Calculated properties

When tetragonal ZnYCdCa [P4mm, #99] is calculated with PET-OMat-S (machine-learned potential), the bulk modulus K is 42 GPa. When tetragonal CuZnSrGe2 [I-4m2, #119] is calculated with PBEsol, the bulk modulus K is 74 GPa.